Simulation summary

GeLu<sub>2</sub>MgO<sub>6</sub> in R-3 by r²SCAN => calculated band gap 5.34 eV
AgCd<sub>2</sub>GaSe<sub>4</sub> in I-4 by r²SCAN => mean electron effective mass 0.09 m_e
Ba<sub>2</sub>CaSe<sub>3</sub> in P-3m1 by mBJ => hole mass (harmonic mean over directions) 0.655 m_e
Sc2In2AlN5 in R3m by PET-OMAD-S+D3(BJ) (machine-learned potential) (remark: without LO-TO splitting) => highest zone-center phonon frequency 678 cm-1
SnTaNbO6 in Cm by r²SCAN => mean distance from O to its nearest neighbour 1.889 Å
ScTaAl4 in F-43m by GGA-PBEsol => lowest optical phonon at the zone centre (negative if imaginary) 132.2 cm⁻¹
AuCuV<sub>2</sub> in P4/mmm by MACE-MPA-0 (machine-learned potential) => formation energy 0.12 eV/atom
SrCaAu2Ag2 in C2/m by r2SCAN+D4 => density of states within about 0.4 eV of the Fermi level 0.329 states/eV per atom